DFT results

NbCrFe in Imma, No. 74; DFT-r2SCAN; nearest-neighbour Cr–Cr distance: 2.40 Å; nearest-neighbour Fe–Fe distance: 2.43 Å; Nb–Fe nearest-neighbor distance: 2.83 Å
MnGe$_5$Cl$_{12}$ in C2/m, No. 12; r2SCAN+U+rVV10; Mn–Cl nearest-neighbor distance: 2.55 Å; Ge–Cl nearest-neighbor distance: 2.67 Å
LaY$_2$Pd$_9$ in P4/mmm, No. 123; DFT-r2SCAN; Y–Pd nearest-neighbor distance: 2.88 Å; nearest-neighbour Pd–Pd distance: 2.89 Å; La–Pd nearest-neighbor distance: 2.92 Å
Y$_2$CrSbO$_7$ in Imma, No. 74; r2SCAN+U; Sb–O nearest-neighbor distance: 1.97 Å; Cr–O nearest-neighbor distance: 2.01 Å; Y–O nearest-neighbor distance: 2.18 Å
magnesium arsenide in R-3c, No. 167; DFT-r2SCAN; Mg–As nearest-neighbor distance: 2.62 Å
ZrMnPt$_2$ in I4/mmm, No. 139; DFT-r2SCAN; Mn–Pt nearest-neighbor distance: 2.83 Å; Zr–Pt nearest-neighbor distance: 2.83 Å
Ti$_3$Fe$_3$Ge$_2$Si in P-62m, No. 189; DFT-r2SCAN; Fe–Si nearest-neighbor distance: 2.34 Å; Fe–Ge nearest-neighbor distance: 2.48 Å; Ti–Ge nearest-neighbor distance: 2.60 Å
Ba$_3$MgU$_2$O$_9$ in P-3m1, No. 164; r2SCAN+U; U–O nearest-neighbor distance: 2.10 Å; Mg–O nearest-neighbor distance: 2.13 Å; Ba–O nearest-neighbor distance: 2.93 Å
La$_4$Ga$_3$Ge in Pmm2, No. 25; DFT-r2SCAN; nearest-neighbour Ga–Ga distance: 2.62 Å; Ga–Ge nearest-neighbor distance: 2.64 Å; La–Ga nearest-neighbor distance: 3.22 Å; La–Ge nearest-neighbor distance: 3.22 Å
Sc$_5$Mg$_4$Rh in P4/mmm, No. 123; DFT-r2SCAN; Sc–Rh nearest-neighbor distance: 2.81 Å; Sc–Mg nearest-neighbor distance: 3.12 Å
Cr3GaCN in P-3m1; DFT-r2SCAN; Cr–C nearest-neighbor distance: 1.98 Å; Cr–N nearest-neighbor distance: 2.03 Å; Cr–Ga nearest-neighbor distance: 2.66 Å
CsOsNbO6 in Imma; DFT-r2SCAN; Os–O nearest-neighbor distance: 1.89 Å; Nb–O nearest-neighbor distance: 1.96 Å; Cs–O nearest-neighbor distance: 3.23 Å